Calculations on the reaction [CHO2]* + Hf(NMe2)4 → NMe2* + [CHO2]Hf(NMe2)3* (Hf(NMe2)4 = tetrakis(dimethylamido)hafnium) at a full inhibitor layer of HCOOH (bound by HCOOH + OH* → CHO2* + H2O; 6.7 per nm²), less one molecule per cell, on a-HfO2 with a surface OH coverage of 6.7 per nm² (1.19 nm² periodic slab, gas held at 10 Pa) with transition-state theory on r²SCAN+rVV10 (remark: not checked against measurements; from a constrained structure, not a true saddle; one patch of a glass that a learned potential made; the product can fall back, so it assumes a further step that takes 1 s; with estimated vibrations) yield a log10 of the net turnover frequency in s⁻¹ at 250 °C, neglecting competing reactions of -5.7 and a log10 of the net turnover frequency in s⁻¹ at 350 °C, neglecting competing reactions of -8.1. Calculations on the reaction O-H* + AlH3(NMe3) → O-AlH2(NMe3)* + H2 (AlH3(NMe3) = trihydrido(trimethylamine)aluminium) on amorphous SiO2 with 4.1 OH per nm² (1.45 nm² cell, gas at 10 Pa) with transition-state theory on ωB97M-V//r²SCAN+rVV10 (remark: r2SCAN+rVV10 missed its lab check on sticking probabilities; one patch of a glass that a learned potential made; the slab has a lower form) yield a log10 of the net turnover frequency in s⁻¹ at 150 °C, neglecting competing reactions of 4.4, a log10 of the net turnover frequency in s⁻¹ at 250 °C, neglecting competing reactions of 4.2, a log10 of the net turnover frequency in s⁻¹ at 350 °C, neglecting competing reactions of 3.6 and a log10 of the net turnover frequency in s⁻¹ at 450 °C, neglecting competing reactions of 3.1.